Calculated properties

| Compound | Space group | Theory | Lattice thermal conductivity along the most conductive direction at 300 K (BTE, r2SCAN) [W/(m·K)] |
|---|---|---|---|
| thallium platinum sulfide (TlPt₂S₃) | #164 | r²SCAN | 3.11 |